crystal, space group, case, theory, mean distance from Fe to its 11 nearest neighbours [Å]
Co3Fe3Pd2Pt2, Pmm2, periodic 1/1 multilayer, DFT-PBEsol, 2.558